Calculated properties

* AlScYN3 (Imm2): rSCAN (remark: doubtful: it includes the strain energy of another functional's geometry) formation energy -1.69 eV per atom